[binary-encounter-Bethe (BEB) theory on Hartree-Fock orbitals with an ωB97M-V threshold] gaseous W(CO)4(thf), name: tetracarbonyl(tetrahydrofuran)tungsten (remark: not checked against measurements): peak total electron-impact ionization cross section = 26.9 Å², electron energy at the peak of the ionization cross section = 84 eV
[binary-encounter-Bethe (BEB) theory on G0W0 levels//ωB97X-D3(BJ)] gaseous Mo(NtBu)2Cl2, name: bis(tert-butylimido)dichloromolybdenum (remark: not checked against measurements): peak total electron-impact ionization cross section = 39.1 Å², electron energy at the peak of the ionization cross section = 72 eV
[binary-encounter-Bethe (BEB) theory on G0W0 levels//ωB97X-D3(BJ)] gaseous AsH2Ph, name: phenylarsine (remark: this method missed its lab check): peak total electron-impact ionization cross section = 18.9 Å²
[binary-encounter-Bethe (BEB) theory on G0W0 levels//ωB97X-D3(BJ)] gaseous Se(OH)(OiPr), name: hydroxo(isopropoxo)selenium (remark: this method missed its lab check): peak total electron-impact ionization cross section = 16.5 Å²
[binary-encounter-Bethe (BEB) theory on G0W0 levels//ωB97X-D3(BJ)] gaseous BBr3(py), name: tribromo(pyridine)boron (remark: this method missed its lab check): peak total electron-impact ionization cross section = 28.3 Å²
[binary-encounter-Bethe (BEB) theory on G0W0 levels//ωB97X-D3(BJ)] gaseous Cu(acac)(PMe3), name: (acetylacetonato)(trimethylphosphine)copper (remark: not checked against measurements): peak total electron-impact ionization cross section = 33.9 Å², electron energy at the peak of the ionization cross section = 80 eV
[binary-encounter-Bethe (BEB) theory on Hartree-Fock orbitals with an ωB97M-V threshold] gaseous Cr(CO)4(N2), name: tetracarbonyl(dinitrogen)chromium (remark: not checked against measurements; its ionization threshold is unsure): peak total electron-impact ionization cross section = 16.4 Å², electron energy at the peak of the ionization cross section = 100 eV
[binary-encounter-Bethe (BEB) theory on G0W0 levels//ωB97X-D3(BJ)] gaseous Ir(iPr-amd)(CO)2, name: dicarbonyl(N,N'-diisopropylacetamidinato)iridium (remark: not checked against measurements): peak total electron-impact ionization cross section = 40.3 Å², electron energy at the peak of the ionization cross section = 76 eV
[binary-encounter-Bethe (BEB) theory on G0W0 levels//ωB97X-D3(BJ)] gaseous AgCl(N2), name: chloro(dinitrogen)silver (remark: not checked against measurements): peak total electron-impact ionization cross section = 12.2 Å², electron energy at the peak of the ionization cross section = 79 eV
[binary-encounter-Bethe (BEB) theory on Hartree-Fock orbitals with an ωB97M-V threshold] gaseous InF3(PMe3), name: trifluoro(trimethylphosphine)indium (remark: this method missed its lab check): peak total electron-impact ionization cross section = 16.7 Å²
[binary-encounter-Bethe (BEB) theory on G0W0 levels//ωB97X-D3(BJ)] gaseous GaH3(OMe2), name: (dimethyl ether)trihydridogallium (remark: this method missed its lab check): peak total electron-impact ionization cross section = 12.0 Å²
[binary-encounter-Bethe (BEB) theory on G0W0 levels//ωB97X-D3(BJ)] gaseous Nb(NH2)4, name: tetraamidoniobium (remark: not checked against measurements): peak total electron-impact ionization cross section = 18.2 Å², electron energy at the peak of the ionization cross section = 72 eV
[binary-encounter-Bethe (BEB) theory on G0W0 levels//ωB97X-D3(BJ)] gaseous MoO2, name: molybdenum dioxide (remark: not checked against measurements): peak total electron-impact ionization cross section = 8.56 Å², electron energy at the peak of the ionization cross section = 84 eV
[binary-encounter-Bethe (BEB) theory on G0W0 levels//ωB97X-D3(BJ)] gaseous LaCp2(SH), name: bis(cyclopentadienyl)(sulfanyl)lanthanum (remark: not checked against measurements): peak total electron-impact ionization cross section = 34.8 Å², electron energy at the peak of the ionization cross section = 67 eV
[binary-encounter-Bethe (BEB) theory on G0W0 levels//ωB97X-D3(BJ)] gaseous Ta(vinyl)F4, name: tetrafluoro(vinyl)tantalum (remark: not checked against measurements): peak total electron-impact ionization cross section = 13.3 Å², electron energy at the peak of the ionization cross section = 98 eV
[binary-encounter-Bethe (BEB) theory on G0W0 levels//ωB97X-D3(BJ)] gaseous ReO3(NH2), name: amidotrioxorhenium (remark: not checked against measurements): peak total electron-impact ionization cross section = 11.6 Å², electron energy at the peak of the ionization cross section = 91 eV